DFT results

Formula & System & Method & Work function [eV] \\
\hline
η2-AlCu & (100)-oriented surface, t$_{film}$ = 15.9 Å & WC & 3.9 \\